DFT results

Crystal, Symmetry, System, Functional, ε_⊥ (normal to the (0001) plane) [%]
trigonal HfGeSi2O8, P3, -0.8% biaxial strain parallel to (0001), r²SCAN, 0.234
Li3SbS3, R-3, +1% biaxial strain in the (0001) plane, r²SCAN, -0.439
rhombohedral Co3Ni, R-3m, -3% biaxial strain parallel to (0001), GGA-PBEsol, 1.682
rhombohedral ScHf2Fe9, R-3m, +1.5% biaxial strain parallel to (0001), GGA-PBEsol, -1.102
trigonal Eu2H3Cl, P-3m1, +1.6% biaxial strain parallel to (0001), GGA-PBEsol, -1.050
hexagonal Zr3O, P6322, -1% biaxial strain parallel to (0001), r²SCAN, 0.773
hexagonal La2PtAs2, P63/mmc, +1.5% biaxial strain parallel to (0001), r²SCAN, -1.220
hexagonal PrNi5, P6/mmm, +1.6% biaxial strain parallel to (0001), GGA-PBEsol, -0.878
Co3Pt2, P-3m1, -0.75% biaxial strain in the (0001) plane, GGA-PBEsol, 0.537
hexagonal Ta2Cr2AlC3, P63/mmc, -1% biaxial strain parallel to (0001), GGA-PBEsol, 0.727
rhombohedral Na4CdAs2, R-3m, +1.2% biaxial strain parallel to (0001), HSE, -0.399
hexagonal WMo3Se8, P-6m2, -2% biaxial strain parallel to (0001), HSE06+D3, 0.734
rhombohedral W4Mo3, R-3m, -2.4% biaxial strain parallel to (0001), r²SCAN, 2.404
rhombohedral GeSi4C2, R3m, +0.5% biaxial strain parallel to (0001), r²SCAN, -0.248
Y3Pd2In3, P-62m, -2.4% biaxial strain in the (0001) plane, r²SCAN, 3.437
trigonal Hf4Se7Te, P3m1, -4.5% biaxial strain parallel to (0001), r2SCAN+D3(BJ), 1.926
trigonal CdZnSe2, P3m1, -3.6% biaxial strain parallel to (0001), GGA-PBEsol, 2.708
trigonal TiTaNbMo6, P312, -0.75% biaxial strain parallel to (0001), r²SCAN, 0.934
trigonal VSn3S7Se, P3m1, -3% biaxial strain parallel to (0001), rVV10, 2.988
rhombohedral AgInSeTe, R3m, -2.4% biaxial strain parallel to (0001), r²SCAN, 2.512
trigonal SnV2S5Te, P3m1, +0.5% biaxial strain parallel to (0001), r2SCAN+D3(BJ), -0.337
trigonal Zr4S2Se5Te, P3m1, +0.75% biaxial strain parallel to (0001), r2SCAN+D3(BJ), -0.364
layered hexagonal MgMoN2, -, -1.5% biaxial strain parallel to (0001), GGA-PBEsol, 0.545
rhombohedral ZnAl2Se4 (zinc aluminum selenide), R-3m, +2% biaxial strain parallel to (0001), HSE06+D3, -1.026
hexagonal CePt2Zn3, P6/mmm, -3% biaxial strain parallel to (0001), GGA-PBEsol, 2.924
Fe5Si, P-3m1, -1% biaxial strain in the (0001) plane, GGA-PBEsol, 0.666
hexagonal Mg3La3Pt2Pd, P-62m, -0.5% biaxial strain parallel to (0001), r²SCAN, 0.574
hexagonal VPd3, P63/mmc, +1.5% biaxial strain parallel to (0001), GGA-PBEsol, -1.141
rhombohedral Ag4CuCl5, R3m, +0.8% biaxial strain parallel to (0001), HSE, -0.929
hexagonal VCo3, P63/mmc, -1.5% biaxial strain parallel to (0001), r²SCAN, 0.745
trigonal Pd4CuIn5, P3m1, +2% biaxial strain parallel to (0001), r²SCAN, -2.630
In3GaAl3P7, R3m, -1% biaxial strain in the (0001) plane, HSE, 0.542